CsRbReO4 (No. 82) | WC (remark: doubtful: it includes the strain energy of another functional's geometry) | formation energy: -1.74 eV per atom
Ba2WCuO6 (No. 139) | HSE06 (remark: doubtful: it includes the strain energy of another functional's geometry) | formation energy: -2.35 eV per atom
CuZnAlSe3 (No. 8) | r²SCAN | formation energy: -0.78 eV per atom
RuCo6Ag3 (No. 156) | r²SCAN | formation energy: 0.27 eV per atom
BaCdAsF (No. 129) | PBEsol+D3(BJ) (remark: doubtful: it includes the strain energy of another functional's geometry) | formation energy: -1.88 eV per atom
HgS (No. 194) | vdW-DF-cx | formation energy: -0.28 eV per atom [expt.: HgS (cinnabar, P3121): formation enthalpy -13.9 kcal/mol (298 K)]
TiVSnS6 (R3) | BEEF-vdW | formation energy: -0.81 eV per atom
Tl2YBiS4 (No. 74) | HSE06 (remark: doubtful: it includes the strain energy of another functional's geometry) | formation energy: -0.87 eV per atom
HgZn3S3Te (R3m) | LDA (remark: doubtful: it includes the strain energy of another functional's geometry) | formation energy: -0.54 eV per atom
BeSnPSb (No. 9) | r²SCAN | formation energy: -0.14 eV per atom
CuIn3Sb2Se2 (No. 115) | PBEsol | formation energy: -0.19 eV per atom
Ba3PbSn2O9 (No. 164) | HSE06 | formation energy: -2.11 eV per atom
Nb2Ga (No. 139) | PBEsol | formation energy: -0.22 eV per atom
Au2CuSn (No. 225) | LDA | formation energy: 0.00 eV per atom
LiBa2AgAs2 (No. 187) | PBEsol | formation energy: -0.91 eV per atom
Sr2AuGa (No. 160) | PBEsol | formation energy: -0.54 eV per atom
La2Pt (No. 62) | SG4 (remark: doubtful: it includes the strain energy of another functional's geometry) | formation energy: -0.73 eV per atom
Hf3Ti3Ge2Si (No. 189) | BEEF-vdW | formation energy: -0.70 eV per atom
Ag5SbO4Se (No. 129) | WC (remark: doubtful: it includes the strain energy of another functional's geometry) | formation energy: -0.35 eV per atom
Pb8S5SeTe2 (No. 10) | PBEsol | formation energy: -0.48 eV per atom
MoO3 (No. 63) | LDA | formation energy: -2.07 eV per atom [expt.: MoO3 (orthorhombic, Pnma): formation enthalpy -745 kJ/mol (298 K)]
Fe4Co6MnPd5 (P-1) | BEEF-vdW (remark: doubtful: it includes the strain energy of another functional's geometry) | formation energy: 0.09 eV per atom
Cr5Ni3 (Cmmm) | r²SCAN | formation energy: 0.29 eV per atom
Ba2Zn2Ge (No. 15) | PBEsol | formation energy: -0.29 eV per atom